First-principles data

Calculations on Sc6FeGa2 [P-62m] with r²SCAN yield a bulk modulus of 73 GPa.